Simulation summary

GGA-PBE run on (110) CsCl-type PdAl surface, thickness t = 8.7 Å finished: average distance from each atom to its closest neighbor = 2.605 Å, slab thickness between the outermost nuclei = 6.575 Å, smallest interatomic separation = 2.551 Å
PET-OMat-S (machine-learned potential) run on AuMnSn in F-43m, neutral Sn vacancy, 24-atom cell, from the pure elements finished: E_f = 2.33 eV
rev-vdW-DF2 run on HfSn₃S₈ in P3̄m1, freestanding sheet, 2 ML finished: calculated E_g = 0.86 eV
PBEsol+D3 run on (010) CdHg₂Zn₃Se₆ surface in Cm, thickness t = 19.0 Å finished: E_vac − E_VBM = 5.49 eV
r²SCAN run on Sc₃AlInN₅ in Cm finished: volumetric mass density = 5.173 g/cm³, average distance from each atom to its closest neighbor = 2.143 Å, a = 9.950 Å, lattice constant b = 4.495 Å, lattice parameter c = 7.003 Å, lattice parameter β (conventional cell) = 134.7 deg
GGA-PBEsol run on InGa2AlP4 in P-4m2, neutral Ga-on-In antisite, 32-atom cell, from the pure elements finished: E_f = -0.46 eV
PW91 run on Ga2AsSb in Pmm2, neutral Sb-on-As antisite (site 2 of 2), 24-atom cell finished: calculated HOMO-LUMO gap = 0.000 eV
PBE+D3(BJ) run on alpha-platinum dioxide in P3̄m1, freestanding sheet, 5 ML finished: E_vac − E_VBM = 6.93 eV
rSCAN run on Cu2InGaO4 in P-3m1, (10-10) surface, 8.2 Å film (remark: doubtful: it includes the strain energy of another functional's geometry) finished: specific surface energy = 0.78 J m⁻²
LDA run on Al₆PAs₅ in Cm, neutral vacant arsenic site (site 3 of 5), 24-atom supercell, referenced to the pure elements finished: E_f = 3.72 eV
GGA-PBE run on monoclinic ZrO2 in P21/c, (010) surface, 13.1 Å film finished: average distance from each atom to its closest neighbor = 2.055 Å, slab thickness between the outermost nuclei = 12.09 Å, smallest interatomic separation = 1.929 Å
GGA-PBE run on ordered Si₁.₅Ge₀.₅C in I4̄m2, bismuth atom occupying a silicon lattice site (next to 4 C), sublattice concentration 1/15 finished: energy of substitution = 3.60 eV